Calculated properties

At the DFT-LDA level, Be-doped rock-salt MgO (2 Be replacing Mg in 16 formula units) (single SQS, relaxed to zero stress) (remark: not checked against measurements) shows an E − [0.875 E(rs-MgO) + 0.125 E(wz-BeO)] of 183.7 meV per formula unit.